First-principles data

[r2SCAN + T-matrix and Boltzmann transport] MgO (magnesia) in No. 225, Sb at the Mg position (SbMg), charge +1, no free-carrier scattering, 1e20 defects/cm³ (remark: this method missed its lab check on dopants that give free carriers; the defect's scattering is probably a little low): lattice thermal conductivity (LTC) at T = 200 K = 50.1 W/mK, lattice thermal conductivity (LTC) at T = 400 K = 28.3 W/mK, lattice thermal conductivity (LTC) at T = 600 K = 19.3 W/mK
[RPBE on rescaled r2SCAN geometries] Al (aluminum) in No. 225, Ti_Al-B_i pair, 108-site supercell (remark: not checked against measurements; takes r2SCAN's k-mesh correction, which is too large for this functional; the interaction reaches far, so further shells and periodic images may matter): E_b of the most stable configuration found (E_b > 0 for attraction) = 0.231 eV
[r2SCAN on r2SCAN+rVV10 geometries] clean C54-TiSi2(001) slab, Al atom (bonded to 3 Cl, and to 2 Si and 2 Ti of the surface) of intact adsorbed AlCl3, coverage 0.64 per nm² (remark: the thin slab distorts; the surface is metastable, as it has a lower form; at best metastable, as a reacted form is lower; a bond of the surface opens): Bader charge on Al in the ground state = 2.03 e, q_Bader(Al) with the core hole (hole charge included) = 1.15 e, adsorbate Bader electron gain in the core-hole state (overstates charge transfer) = 1.60
[r²SCAN] polar orthorhombic (Pca21) ZrO2 with Dy on 6.25% of the cation sites and compensating vacancies on 1.56% of the O sites, stress-free, one quasi-random Zr30Dy2O63 cell, single domain, axis 1 the long one and 3 along the polarization as counted from fluorite (remark: not checked against measurements): e33 = -1.34 C/m2, e31 = -1.54 C/m2, e32 = -1.77 C/m2, e15 = -0.23 C/m2, e24 = 0.71 C/m2
[ωB97X-D3(BJ)] gaseous ReOCl3, name: trichlorooxorhenium: Hirshfeld charge of the rhenium atom = 0.58 e, Hirshfeld charge of the oxygen atom = -0.23 e, Hirshfeld atomic charge of each Cl = -0.12 e, Re Hirshfeld spin population = 1.42, O Hirshfeld spin population = 0.07, Hirshfeld N_α − N_β for each Cl atom = 0.17
[r2SCAN+rVV10 on r2SCAN geometries] an extra Ru atom in amorphous MgSiO3, Fermi level at mid-gap (remark: not checked against measurements; a learned potential made the glass): lowest-energy charge state = 1 e
[PBE0-D3(BJ)] the gas-phase reaction Nb(N(CH3)2)5 → Nb(CH3NCH2)(N(CH3)2)3 + HN(CH3)2: ν‡ (magnitude of the imaginary frequency) = 1400 cm⁻¹, carbon-hydrogen distance in the activated complex (bond being broken) = 1.399 Å, niobium-nitrogen distance in the activated complex (bond being broken) = 2.301 Å, N-H bond length in the transition state (forming bond) = 1.396 Å
[PBEsol ΔSCF on r2SCAN+rVV10 geometries] hydroxylated monoclinic ZrO2 (-111) facet with 4.5 μ-OH groups per nm², Zr atom (in C6H18N3O3Zr; bonded to 3 N, and to 2 O of the surface) of the adsorbed product of the step O-Zr(NMe2)3* + O3 → O-Zr(NMe2)2(NMeCH2-OOOH)* (earlier: Zr(NMe2)4 binds at O-H and loses NMe2 as HNMe2), coverage 0.75 per nm² (remark: not checked against measurements; the product may have lower forms; less sure for a transition metal in a compound): core-level Zr 3d5/2 binding-energy shift (relative to Zr bonded to 4 N in gaseous Zr(NMe2)4) = 0.19 eV
[scalar-relativistic r2SCAN] isolated neutral B–F atom pair, lowest electronic state found, head-on collision, by centre-of-mass energy (remark: not checked against measurements): r_min(E = 1 eV) = 0.897 Å, r_min(E = 3 eV) = 0.872 Å, r_min(E = 10 eV) = 0.809 Å, r_min(E = 30 eV) = 0.705 Å, r_min(E = 100 eV) = 0.548 Å, r_min(E = 300 eV) = 0.3757 Å
[r2SCAN+rVV10 on rev-vdW-DF2 geometries] pristine TiN(100), ordered monolayer of the carboxylic acid C5H10O2 (R-COOH → RCOO* + ½ H2, R = butyl), 3.74 molecules per nm², 1 per cell (remark: not checked against measurements): ΔE_rxn per molecule (vs uncoated surface + gas, negative if favourable) = -2.80 eV, WF of the uncoated surface = 2.79 eV
[LAK with a full core hole on r2SCAN geometries] amorphous phase of In-Ga-Zn-O with 1:1:4 cation stoichiometry, O atom (neighbours Zn at 1.91 Å (which has 4 O), Zn at 1.99 Å (4 O), Zn at 2.06 Å (4 O), In at 2.17 Å (6 O)), defect-free, quenched sample 2, 1 eV broadening, energy scale calibrated to ZnO's measured peak (remark: such values missed their lab check; a learned potential made the glass): O K-edge absorption onset at a cross section of 0.25 Mb = 532.27 eV, centre of gravity of the oxygen K-edge X-ray absorption spectrum over 528–548 eV = 538.45 eV, energy of the 1st of 2 peaks in the oxygen K-edge X-ray absorption spectrum = 534.4 eV, energy of the 2nd of 2 maxima in the oxygen K-edge X-ray absorption spectrum = 543.0 eV
[HSE06 ΔSCF on r2SCAN geometries] c-indium(III) oxide, Rh at the In position (RhIn), charge 0, on the In site with 6 O at 2.18 Å, atom: In with 6 O at 2.14 to 2.22 Å, 3.3 Å from the defect (remark: such values missed their lab check, which had only other elements): In 3d binding energy shift with respect to the corresponding site in the pristine bulk = -0.09 eV, In 3d core-level shift with respect to the site-averaged pristine bulk value = -0.07 eV
[r2SCAN+rVV10] Ir(111)-(2×2) with 0.25 ML of O in fcc sites, surface O atom (bonded to Ir, and to C of the adsorbate; 0.8 Å above the adsorbate-free surface's top heavy atom) beside intact adsorbed CoCp(CO)2, coverage 0.98 per nm² (remark: partly dissociated, with a bond stretched by over 18%; at best metastable, as a reacted form is lower; a bond of the surface opens): internuclear distance of the oxygen-iridium bond = 2.02 Å, length of the O-C bond to the adsorbed species = 1.31 Å
[GGA-PBEsol] TiO2:B,H (rutile, 1 B_Ti + 1 H_i in 8 f.u.), lowest arrangement found, stress-free, space group P1, the ideal rutile cell's axes a ≤ b, single domain at 0 K and fixed strain (remark: the same calculation in r2SCAN+rVV10 missed its lab check; the cell is polar, so this may be a frozen ferroelectric's response; undoped rutile TiO2 comes out much too soft): effective dielectric constant along the b axis over a ±1 MV/cm field range = 95.3, field-induced polarization at 1 MV/cm along the b axis, for the stiffer field polarity = 8.34 μC/cm2, energy-storage density W at E = 1 MV/cm (E ∥ b, stiffer polarity) = 4.20 J/cm³, induced polarization ΔP at E = 1 MV/cm in the more polarizable sense of b = 8.36 μC/cm2, W_st (1 MV/cm, E ∥ b, softer sense) = 4.22 J/cm³
[GGA-PBEsol] 5-atom nickel nucleus on clean θ-TaN(0001) (Ta-terminated), unreacted with the surface (remark: the same calculation in r2SCAN+rVV10 missed its lab check): energy of the heaped or upright form less the flat-lying form = 1.95 eV
[HSE] α-quartz silicon dioxide in No. 154, Zr–vacancy defect pair (ZrSi–VSi), charge -1, spin 1/2, about C1 symmetry, nucleus: Si with 4 O at 1.61 Å, 3.26 Å from the atom with the most spin (remark: the isotropic part lacks core polarization): isotropic hyperfine interaction with the ²⁹Si nucleus = 0.32 MHz, anisotropic ²⁹Si hyperfine constant b (A∥ = a + 2b) = -0.34 MHz